Task: estimate the LAK on r2SCAN geometries result for an In atom (neighbours O at 2.09, 2.15, 2.16 and 2.16 Å; nearest metal Zn at 2.91 Å; 1.85 Å from the defect) with the most spin in its sphere at an O vacancy (charge +1; the missing O was bonded to 3 In and 1 Zn; nearest metals In at 1.9 Å, Zn at 2.2 Å, In at 2.5 Å, In at 2.8 Å and In at 2.9 Å) in low-density a-InGaZnO4 (ρ = 5.53 g/cm³) (remark: a learned potential made the glass; this form is never the stable one in HSE06).
Answer: s-orbital spin population in the atom's PAW sphere 0.080 electrons, spin-up minus spin-down p occupancy of the atom's PAW sphere 0.066 electrons and on-site d spin population (PAW sphere) 0.011 electrons